DFT results

According to r²SCAN+rVV10, Mg-doped monoclinic Hf$_{0.5}$Zr$_{0.5}$O$_{2}$ (P21/c) with Mg on 6.25% of cation sites and charge-compensating vacancies on 3.12% of O sites (clamped to the polar phase's (111) plane at -2% biaxial strain, in its own lowest orientation, one quasi-random Hf15Zr15Mg2O62 cell) (remark: the monoclinic phase is strongly distorted) has a mean Born effective charge of Mg of 2.26 e, a mean Born effective charge of Hf of 5.12 e, a mean Born effective charge of Zr of 5.22 e and a mean Born effective charge of O of -2.58 e.